amorphous In-Ga-Zn oxide (In:Ga:Zn = 3:1:1), O atom (bonded to 2 In, 1 Ga and 1 Zn; 3.48 Å from the defect) at an O vacancy (charge 0; the missing O was bonded to 1 In and 2 Ga; nearest metals In at 1.4 Å, Ga at 1.8 Å, Ga at 2.3 Å, In at 3.5 Å and In at 3.5 Å) by DFT (r2SCAN) (remark: not checked against measurements; a learned potential made the glass; it may ionize in a larger cell; with the core hole its sign may differ) → initial-state O 1s binding energy relative to the average for oxygen in the defect-free film -0.23 eV, initial-state O 1s core-level binding energy shift relative to the same atom in the defect-free structure 0.09 eV
AlTi2N in P6_3/mmc, hexagonal, vacancy-mediated Mg diffusion, substitutional on the Al site, paired with V_Al by PBEsol on r²SCAN geometries (remark: the same calculation in r2SCAN missed its lab check) → Ea for diffusion at constant cv 0.82 eV